Computed values

When NbPd4In [C2/m] is calculated with r²SCAN, the elastic shear modulus is 53.2 GPa, the modulus of elasticity in tension is 145 GPa, the Poisson ratio (ν) is 0.36, the calculated density is 10.9 g/cm3, the B is 172 GPa and the universal anisotropy index A^U is 1.6.